DFT results

## platinum dialuminide in Fm-3m, Cr incorporated on the Pt sublattice
RPBE on r²SCAN geometries results
remark: not checked against measurements
defect formation energy of dissolved Cr, chemical potentials fixed by bulk Cr and bulk Pt: 3.96 eV

## ZnO(10-10)-supported Sb_2 (clean surface, wurtzite phase), lowest-lying isomer found, unreacted with the support
r²SCAN+rVV10 results
remark: this method missed its lab check
average adatom–adatom binding energy per atom of the cluster, isolated-adatom reference (positive = attractive): 0.78 eV
detachment energy of one atom to an isolated adatom: 1.56 eV
binding energy per atom relative to free atoms (positive = bound): 2.59 eV